{"compound": "cubic vanadium(IV) carbide", "space_group": "No. 225", "system": "F_i, F kicks out one C and occupies its site, F2 partial pressure of 1 bar, neglecting compound formation", "method": "r²SCAN", "remark": "not checked against measurements; run without spin, though r2SCAN would give the crystal moments", "common logarithm of the equilibrium F-to-host atom ratio in solid solution at 100 °C": -2.3, "common logarithm of the equilibrium F-to-host atom ratio in solid solution at 400 °C": -2.8, "common logarithm of the equilibrium F-to-host atom ratio in solid solution at 800 °C": -3.0}
{"compound": "Pd", "space_group": "Fm-3m", "system": "interstitial F, under 1 bar each of HF and H2, if no compound forms", "method": "r²SCAN", "remark": "not checked against measurements; run without spin, though r2SCAN would give the crystal moments", "common logarithm of the equilibrium F-to-host atom ratio in solid solution at 100 °C": -54.5, "common logarithm of the equilibrium F-to-host atom ratio in solid solution at 400 °C": -32.2, "common logarithm of the equilibrium F-to-host atom ratio in solid solution at 800 °C": -21.7}
{"compound": "Ti2CN", "space_group": "I41/amd", "system": "interstitial F, F takes a site of N and pushes that atom out, under 1 bar each of HF and H2, if no compound forms", "method": "PBEsol on rescaled r²SCAN geometries", "remark": "not checked against measurements; the lowest interstitial has a host atom off its site, which may take a high barrier to reach; in the undisturbed crystal it would dissolve less, bind to vacancies much more strongly and perhaps move faster", "common logarithm of the equilibrium F-to-host atom ratio in solid solution at 100 °C": -53.2, "common logarithm of the equilibrium F-to-host atom ratio in solid solution at 400 °C": -31.4, "common logarithm of the equilibrium F-to-host atom ratio in solid solution at 800 °C": -21.2}
{"compound": "ZrSi2", "space_group": "Cmcm", "system": "interstitial F, under 1 bar of F2, if no compound forms", "method": "PBEsol on rescaled r²SCAN geometries", "remark": "not checked against measurements", "common logarithm of the equilibrium F-to-host atom ratio in solid solution at 800 °C": -2.4}
{"compound": "Hf", "space_group": "P63/mmc", "system": "F trapped at a vacancy, vacancies in equilibrium, under 1 bar each of HF and H2, if no compound forms", "method": "r²SCAN+rVV10 on rescaled r²SCAN geometries", "remark": "not checked against measurements", "common logarithm of the equilibrium F-to-host atom ratio in solid solution at 100 °C": -12.8, "common logarithm of the equilibrium F-to-host atom ratio in solid solution at 400 °C": -8.7, "common logarithm of the equilibrium F-to-host atom ratio in solid solution at 800 °C": -6.7}